Calculated properties

AlHf₂N MAX phase (P6₃/mmc), compare: mixture | RPBE against the same mixture relaxed again | energy in RPBE above the mixture of its competing phases: 9 meV per atom
Fe₂Ge₃Mn (Cmmm), compare: mixture | RPBE against the same mixture relaxed again | energy in RPBE above the mixture of its competing phases: -34 meV per atom